DFT results

Formula; Symmetry; Theory; Remark; Result
NdAsO4 (neodymium(III) arsenate); P21/c; HSE; 4f levels left out; calculated band gap 6.3 eV
Cd1 Cl2 S4 Sn1 Ti1; P3m1; HSE; -; calculated E_g (direct) 1.47 eV